DFT results

At the r2SCAN+rVV10 level, a shorted capacitor of wurtzite GaN (0001) between Cr(110) electrodes (8 cation planes thick, bcc Cr strained to fit the film, single domain, planes counted from the interface that the polarization points away from) (remark: not checked against measurements; an interface reacted) shows a PDOS of cation plane 1 at the Fermi level of 0.055 per eV per cation, a PDOS of cation plane 2 at the Fermi level of 0.0041 per eV per cation, a PDOS of cation plane 3 at the Fermi level of 0.00073 per eV per cation, a PDOS of cation plane 4 at the Fermi level of 0.00018 per eV per cation, a PDOS of cation plane 5 at the Fermi level of 0.00032 per eV per cation and a PDOS of cation plane 6 at the Fermi level of 0.0022 per eV per cation. According to r2SCAN+rVV10, a polar tetragonal (P4mm) PbTiO₃(001) slab between the (001) faces of two short-circuited palladium electrodes (17 cation planes thick, ending in PbO, fcc Pd strained to fit the film, abrupt single-domain model, planes counted from the interface that the polarization points away from) (remark: not checked against measurements) has a PDOS of cation plane 1 at the Fermi level of 0.28 per eV per cation, a PDOS of cation plane 2 at the Fermi level of 0.055 per eV per cation, a PDOS of cation plane 3 at the Fermi level of 0.018 per eV per cation, a PDOS of cation plane 4 at the Fermi level of 0.0031 per eV per cation, a PDOS of cation plane 5 at the Fermi level of 0.00091 per eV per cation and a PDOS of cation plane 6 at the Fermi level of 0.00015 per eV per cation. At the r2SCAN+rVV10 level, a shorted metal-ferroelectric-metal structure of Pca2_1 Hf₀.₅Zr₀.₅O₂(001) with O-terminated IrO₂(100) as top and bottom electrodes (8 cation planes thick, ordered alloy, rutile IrO2 strained to fit the film, abrupt single-domain model, polarization counted from cubic fluorite, polarized from bottom to top, with one O vacancy in the outermost layer at the bottom interface, one per 79 Å², neutral cell, planes counted from the interface that the polarization points away from) (remark: not checked against measurements; the film became distorted at an interface) shows a PDOS of cation plane 1 at the Fermi level of 0.050 per eV per cation, a PDOS of cation plane 2 at the Fermi level of 0.0019 per eV per cation, a PDOS of cation plane 3 at the Fermi level of 0.00020 per eV per cation, a PDOS of cation plane 4 at the Fermi level of 1.6e-05 per eV per cation, a PDOS of cation plane 5 at the Fermi level of 1.4e-05 per eV per cation and a PDOS of cation plane 6 at the Fermi level of 0.00016 per eV per cation. At the r2SCAN+rVV10 level, a polar tetragonal (P4mm) PbTiO₃(001) slab between the (001) faces of two short-circuited platinum electrodes (17 cation planes thick, ending in TiO2, fcc Pt strained to fit the film, abrupt single-domain model, with Hf in place of all the outermost cations at its top interface, polarized away from the top interface, planes counted from the interface that the polarization points away from) (remark: not checked against measurements) shows a PDOS of cation plane 1 at the Fermi level of 0.029 per eV per cation, a PDOS of cation plane 2 at the Fermi level of 0.0039 per eV per cation, a PDOS of cation plane 3 at the Fermi level of 0.0014 per eV per cation, a PDOS of cation plane 4 at the Fermi level of 7.3e-05 per eV per cation, a PDOS of cation plane 5 at the Fermi level of 2e-05 per eV per cation and a PDOS of cation plane 6 at the Fermi level of 2.4e-06 per eV per cation. At the r2SCAN+rVV10 level, a ferroelectric Pca2_1 Hf₀.₅Zr₀.₅O₂(111) film sandwiched between Ru(0001) electrodes under short-circuit conditions (6 cation planes thick, ordered alloy, hcp Ru strained to fit the film, abrupt single-domain model, polarization counted from cubic fluorite, polarized from bottom to top, with one O vacancy just under cation plane 3 from the bottom (by its place in the cubic fluorite), on a site that is fourfold in the bulk, one per 45 Å², neutral cell, planes counted from the interface that the polarization points away from) (remark: not checked against measurements) shows a PDOS of cation plane 1 at the Fermi level of 0.093 per eV per cation, a PDOS of cation plane 2 at the Fermi level of 0.11 per eV per cation, a PDOS of cation plane 3 at the Fermi level of 0.17 per eV per cation, a PDOS of cation plane 4 at the Fermi level of 0.0038 per eV per cation, a PDOS of cation plane 5 at the Fermi level of 0.0066 per eV per cation and a PDOS of cation plane 6 at the Fermi level of 0.13 per eV per cation. At the r2SCAN+rVV10 level, the TiN(001)/wz-Al₀.₆₇Sc₀.₃₃N(0001)/TiN(001) stack in short circuit (8 cation layers thick, ordered alloy with zigzag minority-cation chains, rocksalt TiN strained to match the film, abrupt interfaces, single domain, layers numbered from the interface the polarization points away from) (remark: not checked against measurements; the electrode is strained by up to 5.6%) shows a PDOS of cation plane 1 at the Fermi level of 0.0074 per eV per cation, a PDOS of cation plane 2 at the Fermi level of 0.00056 per eV per cation, a PDOS of cation plane 3 at the Fermi level of 8.2e-05 per eV per cation, a PDOS of cation plane 4 at the Fermi level of 7.3e-05 per eV per cation, a PDOS of cation plane 5 at the Fermi level of 0.00039 per eV per cation and a PDOS of cation plane 6 at the Fermi level of 0.0021 per eV per cation. According to r2SCAN+rVV10, a ferroelectric Pca2_1 Hf₀.₅Zr₀.₅O₂(001) film sandwiched between Mo(110) electrodes under short-circuit conditions (8 cation planes thick, ordered alloy, bcc Mo strained to fit the film, abrupt single-domain model, polarization counted from cubic fluorite, polarized from bottom to top, with one O vacancy between cation planes 7 and 8 from the bottom, on a site that is fourfold in the bulk, one per 79 Å², neutral cell, planes counted from the interface that the polarization points away from) (remark: not checked against measurements) has a PDOS of cation plane 1 at the Fermi level of 0.096 per eV per cation, a PDOS of cation plane 2 at the Fermi level of 0.0057 per eV per cation, a PDOS of cation plane 3 at the Fermi level of 0.00031 per eV per cation, a PDOS of cation plane 4 at the Fermi level of 2.8e-05 per eV per cation, a PDOS of cation plane 5 at the Fermi level of 8.9e-05 per eV per cation and a PDOS of cation plane 6 at the Fermi level of 0.0011 per eV per cation. According to r2SCAN+rVV10, a short-circuited metal-ferroelectric-metal capacitor with (001)-oriented Pca21 HfO₂ and RhAl(110) electrodes (8-cation-plane slab, RhAl of CsCl type strained in plane to fit the ferroelectric, abrupt interfaces, no domain walls, P taken relative to the cubic CaF2-type phase, planes counted from the interface where P points into the film) (remark: not checked against measurements) has a PDOS of cation plane 1 at the Fermi level of 0.070 per eV per cation, a PDOS of cation plane 2 at the Fermi level of 0.0039 per eV per cation, a PDOS of cation plane 3 at the Fermi level of 0.00025 per eV per cation, a PDOS of cation plane 4 at the Fermi level of 1.9e-05 per eV per cation, a PDOS of cation plane 5 at the Fermi level of 2.8e-05 per eV per cation and a PDOS of cation plane 6 at the Fermi level of 0.00036 per eV per cation. According to r2SCAN+rVV10, a short-circuited CoSi₂(001)/ZrO₂(001)/CoSi₂(001) capacitor with a ferroelectric Pca2_1 film and Co-terminated electrodes (8 cation planes thick, fluorite-type CoSi2 strained to fit the film, abrupt single-domain model, polarization counted from cubic fluorite, planes counted from the interface that the polarization points away from) (remark: not checked against measurements) has a PDOS of cation plane 1 at the Fermi level of 0.030 per eV per cation, a PDOS of cation plane 2 at the Fermi level of 0.0021 per eV per cation, a PDOS of cation plane 3 at the Fermi level of 0.00019 per eV per cation, a PDOS of cation plane 4 at the Fermi level of 1.2e-05 per eV per cation, a PDOS of cation plane 5 at the Fermi level of 2.3e-05 per eV per cation and a PDOS of cation plane 6 at the Fermi level of 0.00034 per eV per cation. According to r2SCAN+rVV10, a wurtzite Zn₀.₆₇Mg₀.₃₃O(0001) capacitor with short-circuited Pt(111) electrodes (8 cation monolayers, alloy ordered with zigzag chains of the minor cation, misfit taken up by straining the fcc Pt, atomically abrupt interfaces, no domain walls, numbering starts at the interface with negative polarization charge) (remark: not checked against measurements) has a PDOS of cation plane 1 at the Fermi level of 0.035 per eV per cation, a PDOS of cation plane 2 at the Fermi level of 0.0020 per eV per cation, a PDOS of cation plane 3 at the Fermi level of 0.00019 per eV per cation, a PDOS of cation plane 4 at the Fermi level of 3.7e-05 per eV per cation, a PDOS of cation plane 5 at the Fermi level of 9.1e-05 per eV per cation and a PDOS of cation plane 6 at the Fermi level of 0.00073 per eV per cation. According to r2SCAN+rVV10, a shorted metal-ferroelectric-metal structure of Pca2_1 Hf₀.₅Zr₀.₅O₂(001) with Ti-terminated TiN(111) as top and bottom electrodes (8 cation planes thick, ordered alloy, rock-salt TiN strained to fit the film, abrupt single-domain model, polarization counted from cubic fluorite, with 1/2 O removed for each outermost cation at its top interface, polarized away from the top interface, planes counted from the interface that the polarization points away from) (remark: not checked against measurements; the film became distorted at an interface) has a PDOS of cation plane 1 at the Fermi level of 0.29 per eV per cation, a PDOS of cation plane 2 at the Fermi level of 0.020 per eV per cation, a PDOS of cation plane 3 at the Fermi level of 0.0018 per eV per cation, a PDOS of cation plane 4 at the Fermi level of 0.00028 per eV per cation, a PDOS of cation plane 5 at the Fermi level of 0.00086 per eV per cation and a PDOS of cation plane 6 at the Fermi level of 0.012 per eV per cation. At the r2SCAN+rVV10 level, a shorted capacitor of polar (Pca21) Hf0.5Zr0.5O2 (001) between W(110) electrodes (8 cation planes thick, ordered alloy, bcc W strained to fit the film, abrupt single-domain model, polarization counted from cubic fluorite, with 1/6 O removed for each outermost cation at its top interface, polarized away from the top interface, planes counted from the interface that the polarization points away from) (remark: not checked against measurements) shows a PDOS of cation plane 1 at the Fermi level of 0.12 per eV per cation, a PDOS of cation plane 2 at the Fermi level of 0.0064 per eV per cation, a PDOS of cation plane 3 at the Fermi level of 0.00031 per eV per cation, a PDOS of cation plane 4 at the Fermi level of 2.6e-05 per eV per cation, a PDOS of cation plane 5 at the Fermi level of 5e-05 per eV per cation and a PDOS of cation plane 6 at the Fermi level of 0.00060 per eV per cation.